Calculated properties

When Si on Hf's site near the interface of amorphous HfO2 on amorphous InGaZn4O7 (2.5 Å into the amorphous HfO2 from interface 1, at a site bonded to 7 O) is calculated with TASK (remark: one site in one model; shallow levels aren't counted; includes a wider rearrangement of the stack), the stable charge state at the VBM of amorphous InGaZn₄O₇ is 2 e and the stable charge state at the CBM of amorphous InGaZn₄O₇ is 0.00 e.
When the band of the O-H stretch of hydrogen-bonded OH bonded to two Hf (the lower in wavenumber of 2 such; one mode per cell) at the reacting site after the step O-H* + SiCl4 → O-SiCl3* + HCl on hydroxylated monoclinic HfO2(-111), with 2.3 terminal OH and 2.3 bridging OH per nm² (1.3 nm² cell) is calculated with DFT (PBEsol) (remark: not checked against measurements; the product may have lower forms), the absolute IR intensity A per cell (E-field perpendicular to the surface) is 25 km/mol.
We ran r²SCAN+rVV10 on the etch step (*N)(*O)2Si(NH2) + HF(g) → (*N)(*O)SiF(NH2) + *OH (HF breaking the Si-O back bond) on NH₂/OH/NH-terminated a-Si₂N₂O (1.7, 3.4 and 3.4 groups/nm², respectively) (reacting Si: initial d(Si-O) = 1.63, 1.64 Å, d(Si-N) = 1.71, 1.72 Å, 1.63 Å bond broken, 1.18 nm² supercell) (remark: its edge-sharing tetrahedra may be unusually reactive; one patch of a glass that a learned potential made; one site of one small amorphous model; the surface is metastable, as it has a lower form) and found that its ZPE correction to the reaction energy (separated reactants → product) is 0.12 eV.
When CpH adsorbed on Al/Cu-terminated η2-CuAl(001) (axes b < c < a) is calculated with detailed balance with unit sticking on RPBE//rev-vdW-DF2 (remark: the same calculation in rev-vdW-DF2 missed its lab check on binding energies), the base-10 logarithm of the desorption rate constant in s⁻¹ at 200 °C is 11.9, the base-10 logarithm of the desorption rate constant in s⁻¹ at 300 °C is 13.0 and the base-10 logarithm of the desorption rate constant in s⁻¹ at 400 °C is 13.7.
We ran PBEsol (partly with r²SCAN force constants) + T-matrix on the Cu(In) defect in cubic diindium trioxide (In position of site symmetry S₆, defect charge +2) (remark: not checked against measurements; the defect's scattering is probably a little low; a charged defect's resonance can depend on the cell's size; sensitive to a small gap between the defect's levels) and found that its first (lowest) phonon-scattering resonance frequency, from phase shifts, whether sharp or broad is 4.5 THz.
When the Cd(Al) defect in wurtzite aluminium nitride in P6₃mc (charge +1, spin 1, about C1 symmetry, nucleus: N with 3 Al at 1.85 to 1.90 Å and 1 Cd at 2.11 Å, 3.47 Å from the atom with the most spin) is calculated with r²SCAN on HSE06 geometries, the quadrupolar coupling constant C_Q for nitrogen-14 is 2.73 MHz and the site spin magnetisation (Voronoi-cell integration) is 0.268 electrons.
We ran ωB97M-V with measured sublimation enthalpies on the reaction MoCp2Cl2(g) + 5/3 O2(g) → Mo(s) + 4/3 CpH(g) + 10/3 CO(g) + 2 HCl(g) (remark: this method missed its lab check) and found that its ΔH_rxn(298 K) is -4.07 eV.
When a B atom (in BCl2; bonded to 2 Cl, and to 2 O of the surface) of reacted BCl3 (split into BCl2 (on Al and O) and Cl (on Al)) on bare non-crystalline Al₂O₃ (coverage 0.90 × 10¹⁴ cm⁻²) is calculated with PBEsol ΔSCF on r²SCAN+rVV10 geometries (remark: not checked against measurements; one small patch, and a learned potential made the glass; other products may be lower), the boron 1s core-electron binding energy shift (ΔCEBE) from B bonded to 3 Cl in gaseous BCl₃ is -0.75 eV.
When one Na atom on free-standing monolayer 1H-MoS2 with three empty S columns about one ring (where it lands) is calculated with r²SCAN+rVV10, the shortest Na–S distance d_min is 3.13 Å.
When surface Al(CH₃)₃ splitting into Al(CH₃)₂ and CH₃, all adsorbed, on Al/Sc-terminated Al₃Sc(111) precovered with 8.6 Cl per nm² (1.16 nm² surface supercell) is calculated with rev-vdW-DF2 (remark: this method missed its lab check on clean surfaces' barriers; the layer rearranges into a higher form than its reference, and a lower one may exist), the reverse activation barrier from the separately adsorbed products is 1.58 eV.
We ran PBEsol ΔSCF on r²SCAN+rVV10 geometries on a Cl atom (bonded to Ti of the surface) of reacted SiMe2Cl2 (split into C2H6ClSi (on Ti) and Cl (on Ti)) on pristine TiN(100) (coverage 0.86 × 10¹⁴ cm⁻²) (remark: not checked against measurements; other products may be lower) and found that its core-level Cl 2p3/2 binding-energy shift (relative to Cl bonded to Si in gaseous SiMe2Cl2, after adding the adsorbate-free surface's work function) is -4.88 eV.
We ran G0W0@ωB97X-D3(BJ)//ωB97X-D3(BJ) on gaseous GeCl3(acac) (name: (acetylacetonato)trichlorogermane) and found that its electron binding energy of occupied level 7, numbered downward from the highest with degenerate levels taken together is 12.0 eV, its electron binding energy of occupied level 8, numbered downward from the highest with degenerate levels taken together is 12.4 eV, its electron binding energy of occupied level 9, numbered downward from the highest with degenerate levels taken together is 13.2 eV, its electron binding energy of occupied level 10, numbered downward from the highest with degenerate levels taken together is 13.5 eV, its electron binding energy of occupied level 11, numbered downward from the highest with degenerate levels taken together is 13.8 eV and its electron binding energy of occupied level 12, numbered downward from the highest with degenerate levels taken together is 14.5 eV.
We ran ωB97X-D3(BJ) on the transition state of the gas-phase protolysis SiHI(CH3)2 + HI → SiHI2CH3 + CH4 (singlet path) and found that its Si-C distance (breaking bond) is 2.13 Å, its Mayer bond order (MBO) of the Si–C bond being broken is 0.59, its H-I distance (breaking bond) is 2.17 Å, its Mayer bond order (MBO) of the H–I bond being broken is 0.32, its r(Si–I) for the bond being formed is 2.99 Å and its MBO(Si···I) for the bond being formed is 0.46.
When HO₂⁻-induced Ti–O scission in Ti(OH)₃-OTi(OH)₃ (a cluster mimicking TiO₂) in aqueous medium via a pathway that preserves the reagent's O–O bond (microsolvated by 3 extra waters, 1 mol/L etchant, metal binds the entering ligand first) is calculated with ωB97M-V/C-PCM//B3LYP-D4 (remark: this method missed its lab check; the metal has fewer neighbors than in many solids, so may react far more easily than its film; the metal may hold too few waters; ωB97M-V's barriers on metals are below measured ones; forms with a further bridge, which can be much lower, were left out), the activation free energy at 25 °C (largest rise from the reactants or any earlier minimum) is 36.3 kJ/mol and the lg(k/s⁻¹) per bond from Eyring theory at 25 °C and c(etchant) = 1 mol/L is 6.4.
We ran ωB97M-V//ωB97X-D3(BJ) on gaseous Cr(OAc)3 (name: tris(acetato)chromium) and found that its Cr 3d component of the MO hosting the attached electron after geometry relaxation of the anion is 73 %, its O 2p component of the MO hosting the attached electron after geometry relaxation of the anion is 19 % and its r_rms of the extra electron's orbital in the relaxed anion is 1.4 Å.
We ran HISS on Pt on Si's site near the interface of SiO2 on Si(001) (model 3) (3.4 angstroms inside the silicon from interface 1) (remark: one site in one model) and found that its E_t − E_v (0/-1), Si is 1.06 eV.
We ran harmonic transition-state theory on RPBE//rev-vdW-DF2 on the reaction SiH(CH3)3* → SiH(CH3)2* + CH3* on Ir(111) precovered with 3.1 acac per nm² (1.61 nm² cell, acac: acetylacetonate) (remark: the layer has a lower arrangement that the search missed; the layer rearranges into a lower form than its reference; the search may have missed a lower arrangement of the layer; the barrier may be too low, as DFT didn't follow the whole path; may be too fast, as any rise to the separated fragments isn't counted; the reactant is unbound in this method, so this means little) and found that its log10 of the forward rate constant in s⁻¹ at 200 °C is -25.4, its log10 of the forward rate constant in s⁻¹ at 300 °C is -18.9 and its log10 of the forward rate constant in s⁻¹ at 400 °C is -14.4.
When a V(As)-Si(As) pair in zinc-blende gallium monoarsenide in F4̄3m (net spin moment: 1 μB for charge +1, 0 μB for charge 0) is calculated with DD-r²SCAN (remark: one charge is never the lowest (negative U)), the mass-weighted structural difference ΔQ = (Σ m_i ΔR_i²)^½ between charge states +1 and 0 is 9.24 amu^½ Å and the maximum atomic displacement between charge states +1 and 0 is 0.83 Å.
We ran ωB97X-D3(BJ) on gaseous WH2(O)2 and found that its electric dipole moment is 2.79 D.
When La on Zr's site next to Ta on Hf's site in HfZrO4 in Pc (polar orthorhombic phase, Hf and Zr in alternate (001) planes, charge 0, atom: Ta with 7 O at 1.93 to 2.30 Å, part of the defect) is calculated with PBEsol ΔSCF on r²SCAN geometries (remark: such values missed their lab check, which had only other elements; the frozen core may make Ta's shifts 10 to 20% too large), the Ta 4f core-level binding energy shift relative to substitutional Ta on the Hf site in charge state +1 is -0.27 eV.
When the reaction Rh(EtCp)(chd)* → Rh(EtCp)* + chd* on Rh(211) precovered with 7.9 O per nm² (1.78 nm² cell, chd: 1,3-cyclohexadiene) is calculated with harmonic transition-state theory on optB88-vdW//rev-vdW-DF2 (remark: the same calculation in rev-vdW-DF2 missed its lab check on clean surfaces' barriers; the layer rearranges into a higher form than its reference, and a lower one may exist; an adsorbate's ring lies on the surface, and has nearly left its metal; may be too fast, as any rise to the separated fragments isn't counted), the log10 of the forward rate constant in s⁻¹ at 200 °C is 12.7, the log10 of the forward rate constant in s⁻¹ at 300 °C is 12.8 and the log10 of the forward rate constant in s⁻¹ at 400 °C is 12.9.
When C substituting for O together with added H near the amorphous SiO₂/amorphous InGaZnO₄ interface (structural model 2) (1.9 Å into the a-InGaZnO₄ from interface 1) is calculated with HSE06 hybrid DFT (remark: one site in one model; its depth differs with its charge), the net spin moment of the cell at charge +3 is 0.00 μB.
We ran LAK on r²SCAN+rVV10 geometries on 2H-MoSe₂ (space group P63/mmc) with C replacing 2.08% of the Se atoms (6.7×10²⁰ cm⁻³) (periodically doped bulk layered solid, neutral dopants, cell held at the pristine r2SCAN+rVV10 size and shape, no spin-orbit interaction) (remark: not checked against measurements) and found that its ΔE on doping of the lowest split VBM level is -0.136 eV, its Bloch spectral weight of the lowest level of the split VBM is 80 %, its doping-induced shift of the second-lowest sublevel of the split valence band edge is 0.637 eV and its share of the valence-band-edge spectral weight in the second-lowest split level is 14 %.
We ran HISS on C interstitial near the nitrided SiO₂/4H-SiC interface on the polar faces (5.5 Å into the amorphous SiO2 from interface 1, the Si face, (0001), of 4H-SiC against nitrided SiO2, bonded to 1 O + 1 Si at charge +2, bonded to 1 O + 2 Si at charge -1, Fermi level at the VBM of 4H-SiC, against graphite) (remark: one site in one model; includes a wider rearrangement of the stack; the defect moves or rebonds away from this site; not checked against measurements) and found that its E_f (q = -1) is 7.64 eV.
When an O atom (bonded to 2 Ga and 1 Zn; 2.85 Å from the defect) at interstitial H (charge +1; as a hydroxyl; nearest metals Ga at 2.4 Å, Ga at 2.4 Å, Ga at 2.8 Å, Zn at 2.9 Å and Ga at 3.0 Å) in amorphous In-Ga-Zn oxide (In:Ga:Zn = 1:4:1) is calculated with LAK on r²SCAN geometries (remark: such values missed their lab check; a learned potential made the glass), the electric quadrupole coupling constant C_Q of the O-17 nucleus is 4.51 MHz.
When monoclinic (P21/c) HfO2 with Sc on 12.5% of the cation sites and W on 6.25% of the cation sites (stress-free, one quasi-random Hf26Sc4W2O64 cell) is calculated with r²SCAN+rVV10 (remark: not checked against measurements), the orientationally averaged ε_∞ is 4.75.
We ran CCSD(T)//ωB97X-D3(BJ) on the addition CrO₂Cl₂(g) + BCl₃(g) → CrO(BCl₂O)Cl₃(g) (remark: not checked against measurements) and found that its reaction enthalpy ΔH_r (298 K) is 68.1 kJ/mol.
When a Ta atom (bonded to 5 Cl, and to N of the surface) of intact adsorbed TaCl5 on bare (0001)-oriented β-Si₃N₄ surface (coverage 0.67 × 10¹⁴ cm⁻²) is calculated with r²SCAN+rVV10 (remark: the surface is metastable, as it has a lower form; partly dissociated, with a bond stretched by over 18%), the shortest Ta–Cl bond length is 2.22 Å, the distance from Ta to its farthest bonded Cl neighbor is 2.85 Å, the Ta–N(surf) bond length is 1.96 Å and the height h above the top non-H atom of the adsorbate-free slab is 1.6 Å.
We ran rev-vdW-DF2 on Ru(acac)3 adsorbed on Ru(0001) precovered with 5.7 CO per nm² (1.59 nm² cell, acac: acetylacetonate) and found that its shortest H–Ru bond length between adsorbate and surface is 1.95 Å, its shortest O–Ru bond length between adsorbate and surface is 2.09 Å, its shortest C–Ru bond length between adsorbate and surface is 2.19 Å, its d_max(C-C) within the adsorbate is 1.51 Å, its longest Ru–O bond in the adsorbed species is 2.07 Å and its longest C–O bond in the adsorbed species is 1.42 Å.
We ran HSE06 hybrid DFT on F on O's site next to F on O's site in ZrSiO4 in I41/amd (charge +1, spin 1/2, about C2 symmetry, nucleus: O with 1 Si at 1.63 Å and 2 Zr at 2.13 to 2.26 Å, 4.35 Å from the atom with the most spin, mean of 2 alike) (remark: this charge is never the stable one) and found that its oxygen-17 hyperfine interaction tensor eigenvalue closest to zero is -1.15 MHz, its intermediate-magnitude principal value of the ¹⁷O hyperfine tensor is -1.18 MHz, its largest-magnitude principal value of the ¹⁷O hyperfine tensor is -1.65 MHz and its core spin-polarisation contribution to A_iso(¹⁷O) is -0.01 MHz.
We ran RPBE//r²SCAN+rVV10 on the etch step (*O)3Si(NH2) + HF(g) + H2O(g) → (*O)2SiF(NH2) + *OH + H2O(g) (HF breaking the Si-O back bond, with H2O as the proton's relay) on α-cristobalite SiO₂(101) with a surface NH₂ density of 4.9 nm⁻² (1.63 nm² supercell) (remark: r2SCAN+rVV10 missed its lab check on barriers; a lower path may exist; the surface is metastable, as it has a lower form) and found that its forward barrier from the adsorbed state is 1.72 eV, its barrier height relative to the separated reactants is 0.98 eV and its reverse activation energy relative to the adsorbed products is 0.15 eV.
When one Zr atom on free-standing monolayer 1T-ZrS2 with one S vacancy in the upper face is calculated with HSE06+rVV10 on r²SCAN+rVV10 geometries (remark: not checked against measurements), the out-of-plane migration barrier through the layer, starting at the deepest site is 2.45 eV.